[TASK] Ag₃TeS₃F [No. 160]: calculated electronic band gap = 1.52 eV